First-principles data

As measured, Ta2O5 (phase not stated) has a formation enthalpy of -489 kcal/mol (298 K). At the r2SCAN+rVV10 level, Ta2O5 (space group Imma) shows an enthalpy of formation of -3.03 eV atom⁻¹. At the DFT-r2SCAN level, the (010) surface of orthorhombic perovskite lanthanum vanadite shows a surface energy of 1.42 J m-2. According to DFT-PBEsol, Na5Ca7Co4N12 (space group Pm, monoclinic) has a bulk modulus B of 73 GPa. At the r2SCAN, against HSE06's band edges level, a Zn self-interstitial in orthorhombic zinc silicon nitride shows a donor energy level below the bottom of the conduction band of 1.03 eV and a deepest defect energy level (above the VBM or below the CBM, whichever is closer) of 1.24 eV. According to DFT-r2SCAN, the (132) surface of lutetium pyrogermanate (space group C2/m, monoclinic) has a surface energy of 1.24 J m-2. According to r2SCAN+rVV10, the (110) surface of Ge2AsTe3 (space group Immm, orthorhombic) has a work function φ of 4.40 eV. At the the study of doping limits (r2SCAN, against HSE06's band edges) level, Mg3Ga8Al2Sn3P16 (space group P-42c) shows a CBM energy minus n-type Fermi-level pinning energy of 0.76 eV, a p-type Fermi-level pinning energy above the valence-band maximum of 0.86 eV and a lower of the two doping limits, each measured into the gap from its band edge of 0.76 eV. According to DFT-HSE06, Sr3BN3 (space group P4/mmm, tetragonal) has a calculated Eg (direct) of 1.35 eV and a calculated band gap in the presence of spin-orbit coupling of 1.31 eV. At the r2SCAN+rVV10 level, the (112) surface of Cs2AuH2 (space group I4/mmm, tetragonal) shows a surface energy of 0.21 J m-2. At the r2SCAN+rVV10 level, the (010) surface of Ta2VO3(AsO4)3 (space group P2/c, monoclinic) shows a depth of the valence band maximum below the vacuum level in semilocal DFT of 9.61 eV and an EA (semi-local DFT) of 7.31 eV. At the DFT-r2SCAN level, the (011) surface of Al2WO6 (space group Pnma, orthorhombic) shows a surface energy of 1.01 J m-2. At the r2SCAN+U level, Li2HfWO6 (space group R3, rhombohedral) shows a density of 7.39 g/cm^3 and an E_hull (compound itself excluded from the hull) of 34 meV/atom. At the DFT-r2SCAN level, Cs4MgI6 (space group R-3c, rhombohedral) shows a mean atomic volume of 50.3 Å^3/atom. At the r2SCAN+rVV10 level, Na2Sr3LaCuZn4GeSi4 (space group R3m) shows a net spin moment of 0.00 μB per atom. At the r2SCAN+rVV10 level, the (111) surface of Li3Zn4In2AlS10 (space group P1, triclinic) (remark: perhaps lowered by a distortion) shows a surface energy of 0.79 J m-2. According to r2SCAN+rVV10, Rb2Sr2Ca5 (space group Cmcm, orthorhombic) has an enthalpy of formation of 0.03 eV atom⁻¹. At the a calculation of effective masses (r2SCAN on HSE06's structure, without spin-orbit coupling) level, BeGaSiN3 (space group P2_1, monoclinic) shows an energy separation to the next band at the valence band maximum of 0.03 eV. According to DFT-r2SCAN, NaPd4 (space group I4/m, tetragonal) has a net spin moment of 0.19 μB per atom. At the r2SCAN+rVV10 level, Sr9In2As6Te3 (space group C2/m) shows a mean atomic volume of 32.4 Å^3/atom. According to DFT-r2SCAN, Sr3Sc2N4 (space group Pnna, orthorhombic) has a density of 4.13 g/cm^3, an E_hull (compound itself excluded from the hull) of 114 meV/atom and an E_coh per atom of 4.85 eV atom⁻¹. According to DFT-r2SCAN, the He interstitial in YZr2N (space group P-3m1, trigonal) has a He–host binding energy for a single guest atom of -1.47 eV, a relaxation volume of one He interstitial of 2.2 Å³ and a ΔM_tot of the cell on adding one He atom of 0.73 μ_B. At the DFT-HSE06 level, NaLiMgSiTe4 (space group I-4) shows a calculated Eg (direct) of 2.61 eV and a calculated band gap in the presence of spin-orbit coupling of 2.09 eV. At the r2SCAN+rVV10 level, Na2MnTeO6 (space group P-31c, trigonal) shows a bulk modulus B of 100 GPa. At the r2SCAN+rVV10 level, Cs4HfO4 (space group Ibam, orthorhombic) shows an enthalpy of formation of -2.20 eV atom⁻¹.